Simulation summary

HISS run on Ru2CoNiAl4 (I4/mmm), (100) surface, 10.4 Å film finished: density of states N(E) averaged over approximately EF ± 0.2 eV = 0.329 states/eV per atom
PBEsol run on Cs2PdAuO4 (Amm2), (010) surface, 5.2 Å film finished: density of states N(E) averaged over approximately EF ± 0.2 eV = 0.722 states/eV per atom
r²SCAN run on (100)-oriented Co3Si surface (Pmmn, No. 59), t_film = 4.0 Å finished: density of states N(E) averaged over approximately EF ± 0.2 eV = 0.823 states/eV per atom, electron spin polarization in an energy window around EF = -38.69 %, largest on-site spin moment = 1.911 Bohr magnetons
HSE06 run on CoPt4, thin film exposing the (10-11) face, t_film ≈ 7 Å, surface ∥ parent {733}_cubic finished: density of states N(E) averaged over approximately EF ± 0.2 eV = 0.505 states/eV per atom, electron spin polarization in an energy window around EF = -44.31 %, largest on-site spin moment = 2.453 Bohr magnetons
r²SCAN run on WRu2 (I41/amd), (001) surface, 11.7 Å film finished: density of states N(E) averaged over approximately EF ± 0.2 eV = 0.822 states/eV per atom
r2SCAN+SOC run on (110)-oriented BiCuZn surface (F-43m, No. 216), t_film = 10.9 Å finished: density of states N(E) averaged over approximately EF ± 0.2 eV = 0.292 states/eV per atom
N12 run on (0001)-oriented S4Ta3 surface (P63/m, No. 176), t_film = 5.0 Å finished: density of states N(E) averaged over approximately EF ± 0.2 eV = 0.452 states/eV per atom
PBEsol run on La3RuTe (C2/m) finished: density of states N(E) averaged over approximately EF ± 0.2 eV = 0.619 states/eV per atom, G_VRH = 23.25 GPa, modulus of elasticity (Hill average) = 60.50 GPa, VRH Poisson's ratio = 0.301, vL (polycrystal) = 3.300 km s⁻¹, polycrystalline shear wave velocity = 1.761 km s⁻¹
PBEsol run on (11-20)-oriented Ru4Ti3Zn surface (R-3m, No. 166), t_film = 8.6 Å finished: density of states N(E) averaged over approximately EF ± 0.2 eV = 0.778 states/eV per atom
mBEEF run on CGeSi3 (R-3m, No. 166) finished: density of states N(E) averaged over approximately EF ± 0.2 eV = 0.043 states/eV per atom
PBEsol run on CrIr2, thin film exposing the (001) face, ~8 Å thick ({0001} of the parent hexagonal lattice) finished: density of states N(E) averaged over approximately EF ± 0.2 eV = 1.141 states/eV per atom
BLYP run on (110)-oriented InPt2Sc surface (Fm-3m, No. 225), t_film = 6.9 Å (remark: doubtful) finished: density of states N(E) averaged over approximately EF ± 0.2 eV = 0.587 states/eV per atom
PBEsol run on YScAs (P4/nmm) finished: density of states N(E) averaged over approximately EF ± 0.2 eV = 0.766 states/eV per atom
HSE06 run on (110)-oriented Rh5SiZn4 surface (P4/mmm, No. 123), t_film = 6.2 Å finished: density of states N(E) averaged over approximately EF ± 0.2 eV = 0.448 states/eV per atom
OFR2 run on (10-11)-oriented Ag2Al3 surface (R-3m, No. 166), t_film = 10.2 Å finished: density of states N(E) averaged over approximately EF ± 0.2 eV = 0.295 states/eV per atom
PBEsol run on Co4NiRu (Amm2, No. 38) finished: density of states N(E) averaged over approximately EF ± 0.2 eV = 1.144 states/eV per atom, electron spin polarization in an energy window around EF = -15.83 %, G_VRH = 124.4 GPa, modulus of elasticity (Hill average) = 320.5 GPa, largest on-site spin moment = 1.736 Bohr magnetons, VRH Poisson's ratio = 0.288